{"compound": "Cs₂AgGaF₆", "space_group": "Fm-3m", "method": "r²SCAN", "calculated direct gap E_g^dir [eV]": 3.42}
{"compound": "Na₄Cd₂Si₃O₁₀", "space_group": "C2/c", "method": "r²SCAN", "calculated direct gap E_g^dir [eV]": 3.38}
{"compound": "C18H22N2O6", "space_group": "C2", "method": "HSE06", "calculated direct gap E_g^dir [eV]": 2.52, "calculated E_g^SOC [eV]": 2.41}
{"compound": "Rb₄RhO₅", "space_group": "I4", "method": "HSE06", "calculated direct gap E_g^dir [eV]": 2.12}
{"compound": "Rb3AlAs2", "space_group": "Ibam", "method": "HSE06", "calculated direct gap E_g^dir [eV]": 1.03, "calculated E_g^SOC [eV]": 1.03}
{"compound": "AcAsO₃", "space_group": "P2₁/m", "method": "HSE06", "calculated direct gap E_g^dir [eV]": 4.24, "calculated E_g^SOC [eV]": 4.23, "calculated lowest direct energy gap with spin–orbit effects [eV]": 4.23}
{"compound": "KInP₂S₇", "space_group": "C2", "method": "HSE06", "calculated direct gap E_g^dir [eV]": 3.21, "calculated E_g^SOC [eV]": 3.16}
{"compound": "FrAlSe₂", "space_group": "C2/c", "method": "HSE06", "calculated direct gap E_g^dir [eV]": 3.63, "calculated E_g^SOC [eV]": 3.60, "calculated lowest direct energy gap with spin–orbit effects [eV]": 3.62}
{"compound": "TaO2Br", "space_group": "Cmcm", "method": "r²SCAN+rVV10", "calculated direct gap E_g^dir [eV]": 2.07, "calculated E_g^SOC [eV]": 1.99}
{"compound": "Na₃Ce₃PaS₈", "space_group": "R-3m", "method": "HSE06", "calculated direct gap E_g^dir [eV]": 1.61}
{"compound": "AgAl₂O₂(PO₄)", "space_group": "C2/c", "method": "r²SCAN", "calculated direct gap E_g^dir [eV]": 3.46}
{"compound": "Ni₃PdO₆", "space_group": "R3", "method": "r²SCAN+U", "calculated direct gap E_g^dir [eV]": 0.40}
{"compound": "Pb₄GeS₅", "space_group": "I4", "method": "HSE06", "calculated direct gap E_g^dir [eV]": 0.98, "calculated E_g^SOC [eV]": 0.57, "calculated lowest direct energy gap with spin–orbit effects [eV]": 0.57}
{"compound": "CsAg₂CeCl₆", "space_group": "R-3", "method": "HSE06", "calculated direct gap E_g^dir [eV]": 4.52}
{"compound": "TlHIF7", "space_group": "P-1", "method": "HSE06", "calculated direct gap E_g^dir [eV]": 5.81, "calculated E_g^SOC [eV]": 5.42, "calculated lowest direct energy gap with spin–orbit effects [eV]": 5.45}
{"compound": "SnV₃S₆", "space_group": "P6₃22", "method": "HSE06", "calculated direct gap E_g^dir [eV]": 0.73}
{"compound": "BaTeSe", "space_group": "C2", "method": "r²SCAN+rVV10", "calculated direct gap E_g^dir [eV]": 0.84, "calculated E_g^SOC [eV]": 0.65}
{"compound": "Sr3Ga3NbSi2O14", "space_group": "P321", "method": "HSE06", "calculated direct gap E_g^dir [eV]": 5.43, "calculated E_g^SOC [eV]": 5.35}
{"compound": "Ba2TaAs3", "space_group": "Cmce", "method": "HSE06", "calculated direct gap E_g^dir [eV]": 0.68, "calculated E_g^SOC [eV]": 0.57, "calculated lowest direct energy gap with spin–orbit effects [eV]": 0.68}
{"compound": "Fr₂CuBrCl₆", "space_group": "I4/mmm", "method": "HSE06", "calculated direct gap E_g^dir [eV]": 1.42, "calculated E_g^SOC [eV]": 1.33, "calculated lowest direct energy gap with spin–orbit effects [eV]": 1.33}
{"compound": "C14H12CoN2O10", "space_group": "P-1", "method": "HSE06", "calculated direct gap E_g^dir [eV]": 2.76}
{"compound": "LiCmW2O8", "space_group": "P-1", "method": "r²SCAN", "calculated direct gap E_g^dir [eV]": 3.27}
{"compound": "Rb₃Tl₃CrBr₈", "space_group": "C2/m", "method": "HSE06", "calculated direct gap E_g^dir [eV]": 2.95, "calculated E_g^SOC [eV]": 2.88}
{"compound": "Ta₂Mo₂O₁₁", "space_group": "R-3m", "method": "GW (G0W0 from r²SCAN)", "calculated direct gap E_g^dir [eV]": 4.58, "quasi-particle pole strength at the valence band top": 0.74, "QP renormalization factor Z_CBM": 0.80, "calculated E_g^SOC [eV]": 4.43, "calculated lowest direct energy gap with spin–orbit effects [eV]": 4.45}
{"compound": "NaTaO₂", "space_group": "P6₃/mmc", "method": "HSE06", "calculated direct gap E_g^dir [eV]": 2.38, "calculated E_g^SOC [eV]": 2.29, "calculated lowest direct energy gap with spin–orbit effects [eV]": 2.37}
{"compound": "Ag₂GaSbSe₄", "space_group": "I-4", "method": "HSE06", "calculated direct gap E_g^dir [eV]": 1.73, "calculated E_g^SOC [eV]": 1.30, "calculated lowest direct energy gap with spin–orbit effects [eV]": 1.59}
{"compound": "Ba₂AgUO₆", "space_group": "C2/m", "method": "HSE06", "calculated direct gap E_g^dir [eV]": 1.89, "calculated E_g^SOC [eV]": 1.71}
{"compound": "BaNi(SeO₃)₂", "space_group": "Pnma", "method": "HSE06", "calculated direct gap E_g^dir [eV]": 5.18}
{"compound": "ordered BaSe₀.₈S₀.₂", "space_group": "Immm", "method": "HSE06", "calculated direct gap E_g^dir [eV]": 2.91, "calculated E_g^SOC [eV]": 2.70, "calculated lowest direct energy gap with spin–orbit effects [eV]": 2.85}
{"compound": "NaTl₂RuF₆", "space_group": "Fm-3m", "method": "r²SCAN", "calculated direct gap E_g^dir [eV]": 0.87, "calculated E_g^SOC [eV]": 0.82}
{"compound": "barium metaphosphate", "space_group": "P2₁/c", "method": "HSE06", "calculated direct gap E_g^dir [eV]": 7.55, "calculated E_g^SOC [eV]": 7.55}
{"compound": "mullite-type Al₈O₅(BO₄)(BO₃)₃", "method": "HSE06", "calculated direct gap E_g^dir [eV]": 6.20, "calculated E_g^SOC [eV]": 6.19}